## tetragonal Nb4Ti4Zn in #139, neutral Zn-on-Nb antisite defect, 27-atom cell, from the pure elements
r²SCAN results
defect formation energy: -0.13 eV

## monoclinic Ba2O3Zn in #15, Ge atom occupying an O lattice site (site 1 of 4), 1 in 12
HSE12s results
calculated widest gap in the density of states around E_F: 1.686 eV
calculated HOMO-LUMO gap: 1.686 eV

## Sr3MoO6 in P21/c
HLE17 results
calculated widest gap in the density of states around E_F: 2.562 eV
calculated HOMO-LUMO gap: 2.562 eV

## monoclinic Nb2S8SnTi in #5
HSE06+D3(BJ) results
density of states N(E) averaged over approximately E_F ± 0.4 eV: 0.314 states/eV per atom

## monoclinic Al2Cl8V in #15, neutral vanadium self-interstitial, 44-atom cell
r2SCAN+rVV10 results
total spin moment m_s of the cell: 11 Bohr magnetons
maximum local spin moment: 2.604 Bohr magnetons

## tetragonal Cd2SeTe in #129, Ga atom occupying a Cd lattice site (next to 1 Se and 5 Te), 6.25% Ga
r2SCAN+rVV10 results
density of states N(E) averaged over approximately E_F ± 0.4 eV: 0.167 states/eV per atom

## orthorhombic LaSSe2Yb in #36
r²SCAN results
remark: doubtful: two programs disagree under PBEsol
mean nearest-neighbor separation: 2.784 Å
lattice parameter along the a axis: 3.991 Å
b: 12.91 Å
average bond length from S to its 2 closest atoms: 2.701 Å
average bond length from Se to its 2 closest atoms: 2.782 Å

## GaBAl3N5 in Cm
MS2 results
remark: doubtful: it includes the strain energy of another functional's geometry
mixing energy relative to Ga2Al3N5 and B2Al3N5 in the Imm2 structure: 41.68 meV per atom

## (110)-oriented cubic CrNb3 surface in #225, 6.7 Å film
r²SCAN results
remark: doubtful
density of states N(E) averaged over approximately E_F ± 0.2 eV: 1.281 states/eV per atom

## W3MoS2Se6 in P-6m2
AK13 results
calculated widest gap in the density of states around E_F: 0.992 eV
calculated HOMO-LUMO gap: 0.992 eV

## hexagonal IrRu5 in #189
r2SCAN+SOC results
E_f: -0.04 eV/atom

## Ba2TiSe4, (100) film, about 7 Å thick (on the ordered crystal's own axes), with S for the outermost Se
HSE results
valence band maximum below the vacuum level: 4.46 eV

## Pt4Ni4Ga in I4/mmm, (100) surface, 7.8 Å film
GGA-PBEsol results
E_vac − E_F: 4.94 eV

## tetragonal Hf2N4NbZr in #123, neutral N vacancy (next to 2 Hf, 2 Nb and 2 Zr), 32-atom cell
GGA-PBEsol results
density of states N(E) averaged over approximately E_F ± 0.4 eV: 0.349 states/eV per atom

## triclinic CdPbSe4Sn2 in #2, Al atom occupying a Pb lattice site, 1 in 4
r²SCAN results
calculated widest gap in the density of states around E_F: 0.831 eV
calculated HOMO-LUMO gap: 0.000 eV

## (010)-oriented orthorhombic Mo5TiV6 surface in #65, 6.5 Å film
GGA-PBEsol results
E_vac − E_F: 4.82 eV